| crystal | case | theory | remark | Ru 3d5/2 binding energy shift relative to the substrate peak [eV] |
|---|---|---|---|---|
| bare RuAl(110) | surface Ru atom (bonded to 6 Al and 4 Ru, and to O of the adsorbate; level with the adsorbate-free surface's top heavy atom; one of 4 alike) beside reacted O3 (split into 3 × O (on Al and Ru)), coverage 1.00 per nm² | RPBE ΔSCF on r²SCAN+rVV10 geometries | its lab check passed, but had no case like this; other products may be lower | 0.31 |